{"compound": "TiNiGa", "space_group": "P6̄2m, hexagonal", "method": "optB88-vdW", "density of states within about 0.2 eV of the Fermi level [states/eV per atom]": 0.674}
{"compound": "Zn2Ga2N2SO", "space_group": "Pm", "method": "HSE06", "calculated band gap [eV]": 1.51}